According to transition-state theory on optB88-vdW//r²SCAN+rVV10 (no better than guessing on published processes), the initial uptake of trimethylaluminium with no inhibitor on bare Cu(111) surface relative to amorphous Al2O3 with 7.2 OH nm⁻² (gas-phase precursor at a pressure of 10 Pa) (remark: r2SCAN+rVV10 missed its lab check on sticking probabilities; first steps on ideal surfaces, not a film's selectivity; one patch of a glass that a learned potential made; the limits are for a further step that takes 1 s or no time; the slab has a lower form; this approach missed its lab check on selectivity; uptake on Cu(111) may be too high) has a lower bound on log10 of the ratio of uptake rates, Cu(111) to Al2O3, at 150 °C of -8.7, a lower bound on log10 of the ratio of uptake rates, Cu(111) to Al2O3, at 250 °C of -7.9, a lower bound on log10 of the ratio of uptake rates, Cu(111) to Al2O3, at 350 °C of -7.4, an upper limit of log10(R_Cu(111)/R_Al2O3) for uptake at 150 °C of 0.0, an upper limit of log10(R_Cu(111)/R_Al2O3) for uptake at 250 °C of -0.2 and an upper limit of log10(R_Cu(111)/R_Al2O3) for uptake at 350 °C of -0.5.